Calculated properties

Within WC, the (010) face of SnGeO4 (Cmmm) (6.6 Å slab) is found to have a VBM depth below vacuum of 7.61 eV. A neutral vacant carbon site in zinc blende TaC (32-atom simulation cell) was studied in GGA-PBE, where its density of states N(E) averaged over approximately EF ± 0.4 eV equals 0.456 states/eV per atom.